Calculated properties

monoclinic Al₄P₂AsSb [Pm]
functional: revTPSS
harmonic mean of the directional hole effective masses: 0.263 m_0

VTeSe, Ta at the vanadium position in a sheet, 25% Ta substitution
functional: DFT (LDA)
z_max − z_min of the atomic positions: 3.372 Å
mean dopant–neighbour distance over the 6 closest atoms: 2.640 Å
ΔA_atom/A_atom: 2.290 %

orthorhombic YScInN₃(010) surface [Imm2], 9.5 Å thin film
functional: DFT-HSE06
calculated minimum direct band gap: 2.563 eV

monoclinic Cs₂K₂Ag₂SbBi [Pm]
functional: PET-MAD-S 1.6 (machine-learned potential)
Hill-averaged shear modulus G_H: 6.50 GPa
Young's modulus E in the Hill approximation: 17.22 GPa
highest Γ-point phonon frequency of the simulation cell: 177.2 cm^-1
mixing enthalpy with respect to Amm2 K₄Ag₂SbBi and Amm2 Cs₄Ag₂SbBi: 22.64 meV per atom